formula & symmetry & theory & result \\
\hline
(100)-oriented Nb$_{6}$NiCu surface & Pm$\bar{3}$, no. 200 & DFT-r2SCAN & surface energy 2.46 J/m² \\
Co$_{6}$B & P2$_{1}$/m, no. 11 & DFT-r2SCAN & computed band gap 0.00 eV \\
SrTi$_{2}$H$_{6}$ & P$\bar{1}$, no. 2 & DFT-r2SCAN & largest atomic moment 0.36 μB; magnetisation 0.00 T; size of the spin polarisation at Fermi level 0.00 %; lead of parallel spins over the best other order -6 meV per magnetic atom \\
BaMnTaN3 & P21 & DFT-r2SCAN & magnetic moment 0.00 μB per atom \\
Zn$_{2}$Ru$_{2}$O$_{5}$ & Cmc2$_{1}$, no. 36 & DFT-r2SCAN & density 7.04 g/cm³; energy above competing phases 285 meV/atom; cohesive energy 4.34 eV/atom; states at Fermi level 0.29 per eV per atom \\
(031)-oriented Li$_{5}$BO$_{4}$ surface & Pmmn, no. 59 & DFT-r2SCAN & surface energy 0.79 J/m² \\
NiGa$_{2}$ZrN$_{4}$ & R$\bar{3}$m, no. 166 & DFT-r2SCAN & magnetic moment 0.00 μB per atom \\
CoAl$_{2}$ & P$\bar{6}$2m, no. 189 & DFT-r2SCAN & shear modulus 80 GPa; Young's modulus 204 GPa \\
HfZnSi$_{2}$ & P4$_{2}$/mmc, no. 131 & DFT-r2SCAN & magnetic moment 0.00 μB per atom \\
Sr$_{3}$MoTe$_{5}$ & P$\bar{1}$, no. 2 & r²SCAN+rVV10 & formation energy -1.41 eV per atom \\
ordered Mg$_{0.5}$Hg$_{0.5}$SiP$_{2}$ & I$\bar{4}$, no. 82 & DFT-r2SCAN & computed band gap 1.80 eV \\
TaCN$_{3}$ & R32, no. 155 & r²SCAN+rVV10 & formation energy -0.42 eV per atom \\